{"compound": "LaAg2Bi2", "space_group": "#129", "system": "(103) surface plane", "method": "r²SCAN+rVV10", "remark": "perhaps lowered by a distortion", "γ_surf [J/m²]": 0.52}
{"compound": "ordered Hf1.5Zr0.5N", "space_group": "#12", "method": "r2SCAN", "formation energy [eV/atom]": -1.38}